Relaxed structures from a DFT study of Ti on Pt's site at the 1/2⟨110⟩ edge dislocation in Pt (Fm-3m)

They can include metastable forms and reference structures, such as a clean host or a free molecule. Learned potentials proposed many of the starting structures, and made any amorphous part.

The defect in the dipole's cell (Pt743Ti), relaxed in PBEsol with the first 506 atoms held:
744
Lattice="43.3988 0 0 0.072 27.0599 2.4003 0 0 9.6012" pbc="T T T"
Pt 17.412 1.173 0.75
Pt 43.316 1.232 0.742
Pt 14.518 1.335 0.722
Pt 2.809 1.381 0.715
Pt 5.726 1.518 0.681
Pt 11.602 1.488 0.688
Pt 8.665 1.58 0.66
Pt 37.28 7.6 0.739
Pt 20.682 7.667 0.737
Pt 40.041 7.738 0.734
Pt 17.937 7.819 0.743
Pt 42.781 7.883 0.747
Pt 40.439 1.08 0.767
Pt 2.082 8.025 0.79
Pt 15.229 7.973 0.779
Pt 12.57 8.113 0.848
Pt 4.732 8.146 0.865
Pt 9.952 8.165 0.94
Pt 7.347 8.165 0.953
Pt 4.16 3.632 1.438
Pt 13.181 3.594 1.448
Pt 7.147 3.736 1.368
Pt 10.206 3.72 1.379
Pt 16.093 3.446 1.497
Pt 41.762 3.354 1.523
Pt 1.244 3.5 1.489
Pt 27.621 9.682 1.561
Pt 30.361 9.668 1.561
Pt 33.1 9.714 1.558
Pt 24.885 9.754 1.558
Pt 35.837 9.81 1.553
Pt 22.155 9.873 1.556
Pt 38.565 9.943 1.554
Pt 19.439 10.027 1.564
Pt 41.279 10.098 1.567
Pt 16.738 10.197 1.588
Pt 0.58 10.257 1.594
Pt 3.273 10.402 1.622
Pt 14.047 10.358 1.616
Pt 5.969 10.489 1.647
Pt 11.354 10.469 1.641
Pt 38.444 16.843 1.582
Pt 19.589 16.937 1.589
Pt 41.15 17.002 1.604
Pt 0.471 17.15 1.611
Pt 16.879 17.1 1.604
Pt 14.154 17.236 1.605
Pt 3.203 17.269 1.608
Pt 5.941 17.346 1.603
Pt 11.42 17.329 1.602
Pt 8.681 17.368 1.6
Pt 8.66 10.507 1.666
Pt 8.688 5.866 1.974
Pt 5.533 5.843 2.118
Pt 2.531 5.758 2.249
Pt 11.842 5.82 2.151
Pt 40.203 5.492 2.32
Pt 17.694 5.571 2.301
Pt 43.044 5.632 2.295
Pt 14.817 5.712 2.26
Pt 4.418 26.31 2.348
Pt 29.001 11.949 2.362
Pt 26.279 11.996 2.363
Pt 31.724 11.967 2.362
Pt 34.446 12.041 2.363
Pt 23.561 12.097 2.366
Pt 20.851 12.245 2.371
Pt 37.163 12.164 2.366
Pt 39.872 12.318 2.374
Pt 18.147 12.415 2.383
Pt 42.578 12.48 2.388
Pt 1.885 12.632 2.4
Pt 15.444 12.582 2.395
Pt 4.597 12.744 2.408
Pt 12.735 12.714 2.404
Pt 7.311 12.796 2.412
Pt 10.022 12.786 2.411
Pt 39.657 19.212 2.425
Pt 18.365 19.305 2.425
Pt 15.608 19.448 2.42
Pt 42.407 19.356 2.429
Pt 1.774 19.486 2.419
Pt 4.543 19.587 2.405
Pt 7.31 19.64 2.396
Pt 10.076 19.632 2.397
Pt 12.842 19.562 2.407
Pt 42.058 26.018 2.387
Pt 15.921 26.121 2.374
Pt 1.537 26.17 2.368
Pt 13.036 26.275 2.353
Pt 1.36 1.307 3.129
Pt 15.967 1.255 3.136
Pt 13.063 1.415 3.107
Pt 4.264 1.453 3.1
Pt 10.136 1.548 3.07
Pt 7.193 1.566 3.065
Pt 35.895 7.538 3.145
Pt 22.062 7.597 3.141
Pt 19.306 7.742 3.137
Pt 38.662 7.667 3.135
Pt 41.415 7.81 3.138
Pt 41.877 1.156 3.155
Pt 16.577 7.897 3.157
Pt 0.738 7.955 3.165
Pt 13.893 8.047 3.209
Pt 3.413 8.092 3.224
Pt 30.364 14.237 3.151
Pt 24.94 14.33 3.158
Pt 27.652 14.252 3.152
Pt 33.078 14.284 3.155
Pt 35.79 14.391 3.163
Pt 22.232 14.465 3.167
Pt 38.496 14.54 3.175
Pt 19.528 14.634 3.18
Pt 41.202 14.703 3.189
Pt 16.824 14.803 3.191
Pt 0.512 14.858 3.198
Pt 14.113 14.948 3.196
Pt 3.228 14.984 3.2
Pt 11.395 15.045 3.199
Pt 5.949 15.063 3.201
Pt 8.673 15.086 3.201
Pt 40.861 21.53 3.245
Pt 17.132 21.625 3.233
Pt 0.288 21.669 3.225
Pt 3.105 21.793 3.205
Pt 14.31 21.76 3.21
Pt 5.91 21.883 3.187
Pt 8.705 21.911 3.182
Pt 11.502 21.864 3.191
Pt 6.042 8.174 3.312
Pt 11.258 8.158 3.294
Pt 8.649 8.152 3.365
Pt 5.642 3.694 3.805
Pt 8.679 3.743 3.753
Pt 11.704 3.664 3.817
Pt 40.328 3.28 3.936
Pt 17.537 3.367 3.915
Pt 43.2 3.428 3.908
Pt 14.642 3.522 3.876
Pt 2.696 3.568 3.866
Pt 26.252 9.711 3.96
Pt 28.991 9.667 3.962
Pt 31.731 9.684 3.96
Pt 23.519 9.808 3.956
Pt 34.469 9.757 3.956
Pt 20.795 9.947 3.958
Pt 37.202 9.873 3.952
Pt 39.924 10.019 3.959
Pt 18.087 10.111 3.975
Pt 42.631 10.178 3.98
Pt 1.927 10.334 4.009
Pt 15.392 10.281 4.002
Pt 12.701 10.422 4.028
Pt 4.62 10.455 4.034
Pt 37.096 16.764 3.967
Pt 20.938 16.852 3.976
Pt 39.795 16.923 3.995
Pt 18.236 17.021 3.999
Pt 42.508 17.078 4.01
Pt 1.836 17.214 4.011
Pt 15.518 17.173 4.006
Pt 4.572 17.314 4.006
Pt 12.788 17.289 4.004
Pt 7.311 17.365 4.002
Pt 10.051 17.356 4.001
Pt 42.165 23.816 4.018
Pt 15.818 23.917 4.005
Pt 1.624 23.961 3.997
Pt 4.471 24.086 3.977
Pt 12.964 24.055 3.982
Pt 7.304 24.162 3.959
Pt 10.127 24.151 3.961
Pt 7.317 10.505 4.061
Pt 10.005 10.495 4.056
Pt 7.119 5.864 4.41
Pt 10.266 5.852 4.442
Pt 4.008 5.808 4.603
Pt 13.348 5.773 4.622
Pt 38.789 5.422 4.731
Pt 19.116 5.496 4.715
Pt 16.263 5.643 4.684
Pt 41.62 5.563 4.709
Pt 1.079 5.698 4.677
Pt 11.596 26.341 4.74
Pt 5.856 26.368 4.736
Pt 8.725 26.417 4.723
Pt 24.919 12.04 4.765
Pt 27.64 11.965 4.763
Pt 30.363 11.95 4.762
Pt 33.086 11.997 4.763
Pt 35.806 12.097 4.764
Pt 22.205 12.166 4.768
Pt 38.518 12.239 4.769
Pt 19.498 12.329 4.777
Pt 41.225 12.399 4.781
Pt 16.796 12.501 4.79
Pt 0.532 12.559 4.795
Pt 3.24 12.694 4.805
Pt 14.09 12.654 4.8
Pt 5.954 12.777 4.811
Pt 8.666 12.799 4.812
Pt 11.379 12.758 4.808
Pt 38.292 19.139 4.814
Pt 19.736 19.228 4.82
Pt 41.029 19.284 4.829
Pt 0.39 19.424 4.825
Pt 16.989 19.379 4.824
Pt 3.159 19.541 4.813
Pt 14.225 19.51 4.814
Pt 5.927 19.62 4.8
Pt 8.693 19.644 4.795
Pt 11.458 19.604 4.801
Pt 40.621 25.941 4.799
Pt 17.364 26.039 4.785
Pt 0.098 26.094 4.778
Pt 2.978 26.243 4.759
Pt 14.478 26.2 4.764
Pt 43.316 1.232 5.543
Pt 14.518 1.335 5.522
Pt 2.809 1.381 5.516
Pt 5.725 1.518 5.482
Pt 11.602 1.488 5.488
Pt 8.665 1.58 5.461
Pt 37.28 7.6 5.54
Pt 20.682 7.667 5.538
Pt 40.041 7.738 5.535
Pt 17.937 7.819 5.544
Pt 42.781 7.883 5.548
Pt 40.439 1.08 5.568
Pt 17.412 1.173 5.55
Pt 2.082 8.025 5.591
Pt 15.229 7.973 5.579
Pt 12.57 8.113 5.649
Pt 29.008 14.236 5.551
Pt 26.296 14.283 5.555
Pt 31.72 14.253 5.552
Pt 34.434 14.33 5.559
Pt 23.585 14.391 5.563
Pt 20.88 14.547 5.573
Pt 37.144 14.462 5.569
Pt 39.849 14.621 5.582
Pt 18.177 14.72 5.586
Pt 42.556 14.782 5.594
Pt 1.869 14.926 5.6
Pt 15.47 14.881 5.594
Pt 4.588 15.03 5.601
Pt 12.755 15.003 5.598
Pt 7.311 15.082 5.602
Pt 10.034 15.073 5.6
Pt 18.548 21.551 5.645
Pt 42.275 21.6 5.635
Pt 1.698 21.734 5.615
Pt 15.719 21.695 5.622
Pt 4.509 21.844 5.595
Pt 12.904 21.818 5.6
Pt 7.308 21.906 5.583
Pt 10.102 21.896 5.585
Pt 4.732 8.146 5.665
Pt 9.952 8.165 5.741
Pt 39.442 21.459 5.657
Pt 7.347 8.165 5.753
Pt 4.16 3.632 6.238
Pt 13.181 3.594 6.249
Pt 7.147 3.735 6.168
Pt 10.206 3.72 6.18
Pt 16.093 3.446 6.298
Pt 41.762 3.354 6.324
Pt 1.244 3.5 6.29
Pt 27.621 9.682 6.362
Pt 30.361 9.668 6.362
Pt 33.1 9.714 6.358
Pt 24.885 9.754 6.358
Pt 35.837 9.81 6.354
Pt 22.155 9.873 6.356
Pt 38.565 9.943 6.354
Pt 19.439 10.027 6.365
Pt 41.279 10.098 6.368
Pt 16.738 10.197 6.388
Pt 0.58 10.257 6.395
Pt 3.273 10.402 6.422
Pt 14.048 10.358 6.416
Pt 5.969 10.489 6.448
Pt 11.354 10.469 6.441
Pt 38.444 16.843 6.382
Pt 19.589 16.937 6.389
Pt 41.15 17.002 6.404
Pt 0.471 17.15 6.412
Pt 16.879 17.1 6.404
Pt 14.154 17.236 6.406
Pt 3.203 17.269 6.409
Pt 5.941 17.346 6.404
Pt 11.42 17.329 6.403
Pt 8.681 17.368 6.401
Pt 40.733 23.742 6.43
Pt 17.25 23.84 6.417
Pt 0.196 23.89 6.408
Pt 3.049 24.027 6.387
Pt 14.389 23.989 6.393
Pt 5.89 24.133 6.367
Pt 11.543 24.111 6.371
Pt 8.715 24.169 6.358
Pt 8.66 10.507 6.466
Pt 8.688 5.866 6.775
Pt 5.533 5.843 6.918
Pt 2.531 5.758 7.05
Pt 11.842 5.82 6.951
Pt 40.203 5.492 7.121
Pt 17.694 5.571 7.102
Pt 43.044 5.632 7.095
Pt 14.817 5.712 7.061
Pt 4.418 26.31 7.148
Pt 7.292 26.408 7.126
Pt 10.159 26.393 7.129
Pt 29.001 11.949 7.162
Pt 26.279 11.996 7.164
Pt 31.724 11.967 7.162
Pt 34.446 12.041 7.163
Pt 23.561 12.097 7.166
Pt 20.851 12.245 7.172
Pt 37.163 12.164 7.166
Pt 39.872 12.318 7.175
Pt 18.147 12.415 7.183
Pt 42.578 12.48 7.188
Pt 1.885 12.632 7.2
Pt 15.444 12.582 7.196
Pt 4.597 12.744 7.208
Pt 12.735 12.714 7.205
Pt 7.311 12.796 7.213
Pt 10.022 12.786 7.211
Pt 39.657 19.212 7.225
Pt 18.365 19.305 7.225
Pt 15.608 19.448 7.22
Pt 42.407 19.356 7.229
Pt 1.774 19.486 7.22
Pt 4.543 19.587 7.206
Pt 7.31 19.64 7.197
Pt 10.076 19.632 7.197
Pt 12.842 19.562 7.208
Pt 42.058 26.018 7.188
Pt 15.921 26.121 7.175
Pt 1.537 26.17 7.169
Pt 13.036 26.275 7.153
Pt 1.36 1.307 7.93
Pt 15.967 1.255 7.937
Pt 13.063 1.415 7.907
Pt 4.264 1.453 7.901
Pt 10.136 1.548 7.87
Pt 7.193 1.566 7.866
Pt 35.895 7.538 7.946
Pt 22.062 7.597 7.942
Pt 19.306 7.742 7.938
Pt 38.662 7.667 7.936
Pt 41.415 7.81 7.938
Pt 41.877 1.156 7.956
Pt 16.577 7.897 7.957
Pt 0.738 7.955 7.966
Pt 13.893 8.047 8.01
Pt 3.413 8.092 8.025
Pt 30.364 14.237 7.951
Pt 24.94 14.33 7.959
Pt 27.653 14.252 7.952
Pt 33.078 14.284 7.956
Pt 35.79 14.391 7.964
Pt 22.232 14.465 7.968
Pt 38.496 14.54 7.975
Pt 19.528 14.634 7.98
Pt 41.202 14.703 7.989
Pt 16.824 14.803 7.991
Pt 0.512 14.858 7.998
Pt 14.113 14.948 7.997
Pt 3.228 14.984 8.001
Pt 11.395 15.045 7.999
Pt 5.949 15.063 8.002
Pt 8.673 15.086 8.002
Pt 40.861 21.53 8.046
Pt 17.132 21.625 8.033
Pt 0.288 21.669 8.025
Pt 3.105 21.793 8.005
Pt 14.31 21.76 8.011
Pt 5.91 21.883 7.988
Pt 8.705 21.911 7.982
Pt 11.502 21.864 7.991
Pt 6.042 8.174 8.112
Pt 11.258 8.158 8.095
Pt 8.649 8.152 8.166
Pt 5.642 3.694 8.605
Pt 8.679 3.743 8.554
Pt 11.704 3.664 8.617
Pt 40.328 3.28 8.737
Pt 17.537 3.367 8.716
Pt 43.2 3.428 8.709
Pt 14.642 3.523 8.676
Pt 2.696 3.568 8.667
Pt 26.252 9.711 8.76
Pt 28.991 9.667 8.763
Pt 31.731 9.684 8.761
Pt 23.519 9.808 8.757
Pt 34.469 9.757 8.756
Pt 20.795 9.947 8.759
Pt 37.202 9.873 8.753
Pt 39.924 10.019 8.759
Pt 18.087 10.111 8.775
Pt 42.631 10.178 8.78
Pt 1.927 10.334 8.809
Pt 15.392 10.281 8.803
Pt 12.701 10.422 8.828
Pt 4.62 10.455 8.834
Pt 37.096 16.764 8.768
Pt 20.938 16.852 8.777
Pt 39.795 16.923 8.795
Pt 18.236 17.021 8.799
Pt 42.508 17.078 8.81
Pt 1.836 17.214 8.811
Pt 15.518 17.173 8.807
Pt 4.572 17.314 8.806
Pt 12.788 17.289 8.805
Pt 7.311 17.365 8.802
Pt 10.051 17.356 8.802
Pt 42.165 23.816 8.819
Pt 15.818 23.917 8.805
Pt 1.624 23.961 8.798
Pt 4.471 24.086 8.777
Pt 12.964 24.055 8.782
Pt 7.304 24.162 8.76
Pt 10.127 24.151 8.762
Pt 7.317 10.505 8.862
Pt 10.005 10.495 8.857
Pt 7.119 5.864 9.211
Pt 10.266 5.852 9.242
Pt 4.008 5.808 9.403
Pt 13.348 5.773 9.423
Pt 38.789 5.422 9.531
Pt 19.116 5.496 9.516
Pt 16.263 5.643 9.485
Pt 41.62 5.563 9.51
Pt 1.079 5.698 9.477
Pt 11.596 26.341 9.541
Pt 5.856 26.368 9.536
Pt 8.725 26.417 9.523
Pt 24.919 12.04 9.565
Pt 27.64 11.965 9.563
Pt 30.363 11.95 9.562
Pt 33.086 11.997 9.563
Pt 35.806 12.097 9.564
Pt 22.205 12.166 9.569
Pt 38.518 12.239 9.57
Pt 19.498 12.329 9.577
Pt 41.225 12.399 9.581
Pt 16.796 12.501 9.59
Pt 0.532 12.559 9.595
Pt 3.24 12.694 9.605
Pt 14.09 12.654 9.601
Pt 5.954 12.777 9.611
Pt 8.666 12.799 9.613
Pt 11.379 12.758 9.609
Pt 38.292 19.139 9.614
Pt 19.736 19.228 9.62
Pt 41.029 19.284 9.63
Pt 0.39 19.424 9.626
Pt 16.989 19.379 9.625
Pt 3.159 19.541 9.613
Pt 14.225 19.51 9.614
Pt 5.927 19.62 9.6
Pt 8.693 19.644 9.596
Pt 11.458 19.604 9.602
Pt 40.621 25.941 9.599
Pt 17.364 26.039 9.586
Pt 0.098 26.094 9.578
Pt 2.978 26.243 9.559
Pt 14.478 26.2 9.565
Pt 29.008 14.236 10.351
Pt 26.296 14.283 10.355
Pt 31.721 14.253 10.353
Pt 34.434 14.33 10.359
Pt 23.585 14.391 10.363
Pt 20.88 14.547 10.374
Pt 37.144 14.462 10.369
Pt 39.849 14.621 10.383
Pt 18.177 14.72 10.386
Pt 42.556 14.782 10.395
Pt 1.869 14.926 10.4
Pt 15.47 14.881 10.395
Pt 4.588 15.03 10.401
Pt 12.755 15.003 10.398
Pt 7.311 15.082 10.402
Pt 10.034 15.073 10.401
Pt 18.548 21.551 10.445
Pt 42.275 21.6 10.436
Pt 1.698 21.734 10.415
Pt 15.719 21.695 10.422
Pt 4.509 21.844 10.396
Pt 12.904 21.818 10.4
Pt 7.308 21.906 10.383
Pt 10.102 21.896 10.385
Pt 39.443 21.459 10.458
Pt 40.733 23.742 11.23
Pt 17.25 23.84 11.217
Pt 0.196 23.89 11.208
Pt 3.049 24.027 11.188
Pt 14.389 23.989 11.194
Pt 5.89 24.133 11.167
Pt 11.543 24.111 11.171
Pt 8.715 24.169 11.158
Pt 7.292 26.408 11.927
Pt 10.159 26.393 11.93
Pt 23.442 7.536 0.748
Pt 26.084 0.702 0.818
Pt 31.786 0.658 0.826
Pt 23.199 0.84 0.79
Pt 34.666 0.772 0.799
Pt 37.556 0.923 0.787
Pt 20.304 1.005 0.774
Pt 26.21 7.441 0.76
Pt 28.977 7.396 0.763
Pt 31.744 7.414 0.763
Pt 34.513 7.486 0.753
Pt 28.937 0.641 0.863
Pt 38.894 3.203 1.547
Pt 18.979 3.285 1.53
Pt 27.67 16.543 1.509
Pt 30.36 16.529 1.501
Pt 24.974 16.622 1.536
Pt 33.057 16.572 1.528
Pt 27.534 2.9 1.605
Pt 30.366 2.881 1.609
Pt 33.193 2.941 1.59
Pt 24.699 2.989 1.581
Pt 21.85 3.125 1.555
Pt 36.034 3.057 1.567
Pt 35.75 16.689 1.552
Pt 22.283 16.768 1.561
Pt 29.033 18.887 2.198
Pt 31.639 18.859 2.244
Pt 20.533 5.419 2.328
Pt 37.378 5.352 2.341
Pt 26.424 18.882 2.274
Pt 34.267 18.934 2.332
Pt 28.963 5.142 2.372
Pt 26.162 5.181 2.37
Pt 31.76 5.151 2.376
Pt 34.565 5.231 2.364
Pt 23.352 5.284 2.354
Pt 23.784 19.001 2.357
Pt 36.938 19.069 2.394
Pt 21.097 19.153 2.407
Pt 24.622 25.629 2.439
Pt 33.366 25.566 2.45
Pt 36.29 25.712 2.433
Pt 21.703 25.79 2.419
Pt 39.181 25.865 2.413
Pt 18.808 25.956 2.399
Pt 27.563 25.505 2.459
Pt 30.42 25.475 2.466
Pt 33.24 0.715 3.22
Pt 24.629 0.771 3.211
Pt 36.115 0.848 3.197
Pt 21.748 0.923 3.187
Pt 38.998 1.001 3.177
Pt 18.859 1.089 3.162
Pt 27.593 7.41 3.164
Pt 30.361 7.397 3.166
Pt 33.128 7.442 3.159
Pt 24.827 7.48 3.155
Pt 27.503 0.648 3.251
Pt 30.37 0.623 3.256
Pt 22.852 21.338 3.3
Pt 35.113 21.272 3.323
Pt 38.012 21.393 3.273
Pt 19.974 21.478 3.26
Pt 25.819 21.222 3.396
Pt 32.091 21.187 3.461
Pt 28.965 21.155 3.627
Pt 20.415 3.204 3.944
Pt 29.016 16.525 3.895
Pt 31.71 16.539 3.913
Pt 26.32 16.569 3.923
Pt 34.405 16.623 3.94
Pt 23.627 16.689 3.948
Pt 26.122 2.934 3.993
Pt 28.95 2.884 3.996
Pt 31.774 2.899 4
Pt 34.612 2.995 3.981
Pt 23.277 3.054 3.97
Pt 37.464 3.129 3.958
Pt 39.293 23.668 4.045
Pt 18.69 23.761 4.032
Pt 33.48 23.395 4.132
Pt 24.492 23.454 4.112
Pt 36.402 23.524 4.079
Pt 21.58 23.604 4.063
Pt 27.456 23.332 4.155
Pt 30.494 23.312 4.178
Pt 27.729 18.856 4.628
Pt 30.336 18.859 4.606
Pt 21.946 5.348 4.741
Pt 25.108 18.932 4.719
Pt 32.949 18.882 4.691
Pt 27.565 5.145 4.776
Pt 30.359 5.129 4.779
Pt 24.762 5.225 4.763
Pt 33.159 5.183 4.771
Pt 35.969 5.288 4.752
Pt 35.596 18.999 4.767
Pt 22.446 19.075 4.785
Pt 23.155 25.711 4.84
Pt 37.733 25.788 4.824
Pt 20.259 25.873 4.811
Pt 28.991 25.467 4.9
Pt 31.943 25.514 4.889
Pt 26.046 25.561 4.877
Pt 34.837 25.64 4.851
Pt 23.444 7.534 5.548
Pt 26.075 0.706 5.625
Pt 31.797 0.661 5.632
Pt 23.188 0.846 5.604
Pt 34.678 0.78 5.613
Pt 37.562 0.925 5.589
Pt 20.298 1.006 5.577
Pt 26.211 7.436 5.56
Pt 28.977 7.392 5.566
Pt 31.743 7.409 5.564
Pt 34.512 7.484 5.553
Pt 28.939 0.606 5.668
Pt 24.307 21.275 5.729
Pt 36.573 21.332 5.694
Pt 21.407 21.408 5.678
Pt 33.647 21.225 5.764
Pt 27.341 21.18 5.889
Pt 30.552 21.159 5.958
Pt 38.895 3.204 6.348
Pt 18.977 3.286 6.331
Pt 27.669 16.536 6.308
Pt 30.361 16.521 6.299
Pt 24.972 16.619 6.336
Pt 33.059 16.57 6.328
Pt 27.541 2.887 6.404
Pt 30.359 2.868 6.408
Pt 33.19 2.941 6.392
Pt 24.703 2.99 6.383
Pt 21.845 3.128 6.358
Pt 36.038 3.06 6.371
Pt 35.751 16.69 6.353
Pt 22.283 16.768 6.362
Pt 20.133 23.682 6.447
Pt 23.04 23.532 6.496
Pt 34.94 23.464 6.514
Pt 37.851 23.596 6.462
Pt 28.967 23.276 6.57
Pt 31.982 23.344 6.58
Pt 25.981 23.392 6.558
Pt 31.639 18.845 7.046
Pt 29.034 18.861 6.995
Pt 20.532 5.42 7.128
Pt 37.378 5.353 7.141
Pt 26.422 18.872 7.076
Pt 34.267 18.936 7.133
Pt 28.963 5.125 7.18
Pt 31.759 5.149 7.177
Pt 26.164 5.179 7.172
Pt 34.562 5.231 7.163
Pt 23.355 5.283 7.152
Pt 23.782 19 7.156
Pt 36.938 19.068 7.194
Pt 21.096 19.152 7.207
Pt 36.291 25.716 7.243
Pt 21.702 25.793 7.23
Pt 39.181 25.864 7.21
Pt 18.808 25.956 7.196
Pt 27.564 25.495 7.324
Pt 30.42 25.462 7.332
Pt 24.62 25.635 7.279
Pt 33.371 25.573 7.291
Pt 27.541 0.638 8.032
Pt 30.333 0.613 8.037
Pt 33.214 0.708 8.014
Pt 24.654 0.765 8.005
Pt 36.119 0.85 7.998
Pt 21.744 0.924 7.987
Pt 39.003 1.004 7.98
Pt 18.854 1.091 7.965
Pt 27.594 7.408 7.963
Pt 30.36 7.395 7.965
Pt 33.127 7.444 7.958
Pt 24.827 7.482 7.953
Pt 22.849 21.34 8.104
Pt 35.12 21.275 8.128
Pt 38.01 21.393 8.074
Pt 19.976 21.479 8.06
Pt 25.769 21.204 8.177
Pt 32.165 21.168 8.228
Pt 28.945 21.149 8.341
Pt 20.413 3.204 8.745
Pt 29.016 16.523 8.7
Pt 31.708 16.538 8.715
Pt 26.321 16.569 8.724
Pt 34.405 16.623 8.74
Pt 23.628 16.688 8.748
Pt 26.114 2.948 8.799
Pt 28.951 2.875 8.813
Pt 31.783 2.913 8.806
Pt 34.611 2.994 8.779
Pt 23.278 3.053 8.768
Pt 37.465 3.13 8.759
Pt 39.297 23.666 8.843
Pt 18.686 23.76 8.83
Pt 24.521 23.461 8.928
Pt 36.405 23.528 8.884
Pt 21.578 23.606 8.867
Pt 27.513 23.337 8.985
Pt 30.434 23.302 9.002
Pt 33.452 23.404 8.951
Pt 27.731 18.861 9.427
Pt 30.335 18.866 9.405
Pt 21.943 5.349 9.541
Pt 25.109 18.927 9.522
Pt 32.949 18.877 9.495
Pt 30.363 5.135 9.579
Pt 24.752 5.237 9.566
Pt 27.562 5.15 9.576
Pt 33.168 5.194 9.575
Pt 35.971 5.288 9.552
Pt 35.596 19 9.567
Pt 22.447 19.076 9.586
Pt 23.153 25.713 9.642
Pt 37.748 25.79 9.625
Pt 20.244 25.874 9.611
Ti 28.994 25.468 9.693
Pt 31.852 25.505 9.691
Pt 26.134 25.556 9.68
Pt 34.84 25.644 9.655
Pt 24.321 21.273 10.539
Pt 36.573 21.33 10.496
Pt 21.406 21.407 10.479
Pt 33.628 21.222 10.578
Pt 27.377 21.182 10.685
Pt 30.507 21.163 10.748
Pt 20.127 23.681 11.245
Pt 25.979 23.378 11.343
Pt 23.032 23.526 11.283
Pt 34.947 23.457 11.301
Pt 37.856 23.595 11.26
Pt 28.965 23.307 11.361
Pt 31.978 23.327 11.365
